Simulation summary

ordered Ba0.5Ca0.5Cu2O2 (space group I-4m2)
functional: GGA-PBE
remark: doubtful: the cell and its end members may not have kept one structure
enthalpy of mixing ΔH_mix from the I41/amd end members CaCu2O2 and BaCu2O2: 23.66 meV per atom